Simulation summary

La10Sn3Te3 in P-62m
functional: r2SCAN
shear modulus: 28 GPa
Young's modulus E: 71 GPa

Mn5Sn7 in I4mm, (301) surface
functional: r2SCAN
specific surface energy: 0.78 J/m^2

Sc2WO6 in P42/mnm
functional: r2SCAN
shear modulus: 94 GPa
Young's modulus E: 244 GPa

Mg₃SrSiN₄ in I4₁/a, No. 88, temperature: 300
functional: Boltzmann equation in PET-MAD, on a structure that the potential relaxed and DFT didn't
average κ_L at 300 K (MLIP, BTE): 4.54 W/m·K
lattice thermal conductivity along the most conductive direction at 300 K from the Boltzmann transport equation with a machine-learned potential: 4.65 W/m·K
MLIP-BTE phonon thermal conductivity at 300 K, minimised over all directions: 4.49 W/m·K
anisotropy factor κ_lat(max)/κ_lat(min) at T = 300 K from the BTE with MLIP force constants: 1.04
average lattice thermal conductivity without isotope scattering at 300 K from the Boltzmann transport equation with a machine-learned interatomic potential: 4.58 W/m·K
mean relative phonon linewidth at 300 K (BTE, machine-learning potential): 1.27 %

Ba2CuScO4 in P4/mmm, (101) surface
functional: r2SCAN
ionization potential (IP): 3.11 eV

Sc₅Si₂Sb₂ in Cmce, No. 64
functional: r2SCAN
magnetic moment per atom: 0.00 μ_B/atom

MoLu₂O₆ in C2/c, No. 15
functional: G0W0@r2SCAN, before the exciton
computed E_g (G0W0, no excitonic correction): 3.92 eV

MnFe4Ga in P-1
functional: r2SCAN
volume: 12.5 Å^3/atom

Mo₂Th₂C₃ in C2/m, No. 12
functional: r2SCAN
volume: 16.0 Å^3/atom

SrGeOSe₂ in P2₁2₁2₁, No. 19
functional: perturbation theory (r2SCAN)
high-frequency dielectric constant ε_∞ used in the AMSET calculation: 4.8

BiSc₂Tm in Cmcm, No. 63
functional: r2SCAN
shear modulus: 37 GPa
Young's modulus E: 94 GPa

Sc3Ti5N8 in R-3m
functional: r2SCAN
resistivity scaling figure of merit ρ_0 × λ: 10.5 10⁻¹⁶ Ω m²
ρ_0λ along the optimal transport axis: 10.4 10⁻¹⁶ Ω m²
ρλ along the worst axis: 10.8 10⁻¹⁶ Ω m²
current spin polarisation (positive for majority spin): 0.00 %

TaNbW2S8 in Pmm2, temperature: 300, mass of: S, mass: 79.0
functional: Boltzmann equation in r2SCAN+rVV10, with S's mass set to 79
remark: without scattering by electrons; metallic, and in good metals electrons carry most of the heat; the lattice part leaves out scattering by electrons, so may be too high
average lattice thermal conductivity at 300 K (BTE, r2SCAN) with the atomic mass of one element changed: 25.53 W/m·K
maximum directional κ_L at 300 K from the r2SCAN phonon Boltzmann transport equation with one element's mass modified: 39.17 W/m·K
smallest principal component of the lattice thermal conductivity tensor at 300 K from the Boltzmann transport equation with r²SCAN and a modified mass for one element: 1.82 W/m·K
ratio of maximum to minimum directional lattice thermal conductivity at 300 K from the Boltzmann transport equation with r2SCAN and an altered atomic mass for one element: 21.56
isotopically pure average lattice thermal conductivity at 300 K (r2SCAN, BTE, one element's mass changed): 25.90 W/m·K
r2SCAN phonon thermal conductivity in the a direction at 300 K from Boltzmann transport theory with one element's mass artificially altered: 39.17 W/m·K

Ta₃TlO₉ in P2₁/m, No. 11
functional: r2SCAN
r2SCAN Boltzmann-transport lattice thermal conductivity κ_l along the best-conducting direction at 300 K: 3.81 W/m·K

dithallium tritelluride in C2/c, No. 15
functional: r2SCAN
D_calc: 7.56 g/cm^3
energy above the convex hull of competing phases: -6 meV atom⁻¹
E_coh: 2.43 eV atom⁻¹
measured: Tl2Te3 (monoclinic, Cc): density = 7.988 g/cm³ (X-ray density, X-ray diffraction)

Ba₅Sb₂O₂ in Ima2, No. 46
functional: HSE06
computed smallest direct band-gap energy E_g,dir: 1.69 eV